First-principles data

Formula & Space group & Case & Functional & Result \\
\hline
spinel ZnGa2O4 & Fd-3m & gap: G0W0 & the Bethe-Salpeter equation (on r²SCAN's bands) & E_b^BSE (lowest singlet exciton) 0.249 eV; first bright exciton energy above S_1 0.000 meV; offset above S_1 of the lowest singlet exciton that is not optically dark 0.000 meV \\
K2AuH2 & I4/mmm & - & r²SCAN+rVV10 & volume per atom 27.0 Å³ per atom \\
NbCuB₄ & R3̄m & - & r²SCAN & net magnetic moment μ 0.00 μB/atom \\
CaCd(SeCN)₄ & P1̄ & - & r²SCAN & formation energy -0.08 eV atom⁻¹ \\